DFT results

formula & symmetry & system & method & result \\
\hline
Ag₂MgSiTe₄ & I-42m, No. 121 & temperature: 300 & HSE06 hybrid DFT & largest principal value of the lattice thermal conductivity tensor at 300 K (HSE06, phonon BTE) 1.49 W/m-K; isotropic average of κl at 300 K in the absence of isotopic disorder (HSE06 Boltzmann transport calculation) 1.42 W/m-K; relative weight of the four-phonon channel in the scattering of phonons that carry heat, from HSE06-based Boltzmann transport at 300 K 24.7 %; phonon mean free path at 50% cumulative lattice thermal conductivity at 300 K (BTE, HSE06) 40.4 nm; a-axis lattice thermal conductivity at 300 K (BTE, HSE06) 1.49 W/m-K; BTE-calculated LTC along the b axis at 300 K using HSE06 1.49 W/m-K \\
AlSiCN & Pmn2₁, No. 31 & temperature: 300, grain: 20 & HSE06 hybrid DFT & largest principal value of the lattice thermal conductivity tensor at 300 K (HSE06, phonon BTE) 304.08 W/m-K; isotropic average of κl at 300 K in the absence of isotopic disorder (HSE06 Boltzmann transport calculation) 271.04 W/m-K; relative weight of the four-phonon channel in the scattering of phonons that carry heat, from HSE06-based Boltzmann transport at 300 K 1.5 %; phonon mean free path at 50% cumulative lattice thermal conductivity at 300 K (BTE, HSE06) 454.8 nm; a-axis lattice thermal conductivity at 300 K (BTE, HSE06) 304.08 W/m-K; BTE-calculated LTC along the b axis at 300 K using HSE06 246.44 W/m-K \\
m-HfO₂ & - & - & HSE06 hybrid DFT & largest principal value of the lattice thermal conductivity tensor at 300 K (HSE06, phonon BTE) 13.19 W/m-K \\
CaCd4O5 & P-6m2 & - & HSE06 hybrid DFT & largest principal value of the lattice thermal conductivity tensor at 300 K (HSE06, phonon BTE) 14.09 W/m-K \\